First-principles data

KTaAs2 (I-42d), +0.8% biaxial strain in the (001) plane
functional: HSE06 hybrid DFT
volume: 34 Å³ per atom

SrPdAuAg (I-4m2)
functional: PET-MAD-S 1.6 (machine-learned potential)
lowest optical phonon at the zone centre (negative if imaginary): 60.11 cm⁻¹

ZrTaNb (I4mm)
functional: HSE06 hybrid DFT
lowest optical phonon at the zone centre (negative if imaginary): 127.0 cm⁻¹

LaAgCdAs2 (P3m1), on the lattice of LaAgCdP2
functional: vdW-DF-cx
computed smallest direct gap: 0.502 eV